Simulation summary

compound	case	method	remark	result
bare (0001)-oriented ruthenium surface	S atom (bonded to 4 F, and to 2 Ru of the surface) of intact adsorbed SF4, surface coverage 0.99 nm⁻²	r2SCAN+rVV10	at best metastable, as a reacted form is lower	shortest S–F bond 1.63 Å; longest S-F bond distance 1.85 Å; S–Ru(surf) bond length 2.36 Å; height above the topmost non-hydrogen atom of the adsorbate-free surface 2.0 Å
hydroxyl-covered monoclinic HfO₂(1̄11) with OH densities of 2.3 nm⁻² (terminal) and 2.3 nm⁻² (bridging)	S atom (bonded to 6 F) of intact adsorbed SF6, surface coverage 0.76 nm⁻²	r2SCAN+rVV10	-	shortest S–F bond 1.56 Å; longest S-F bond distance 1.60 Å; height above the topmost non-hydrogen atom of the adsorbate-free surface 1.9 Å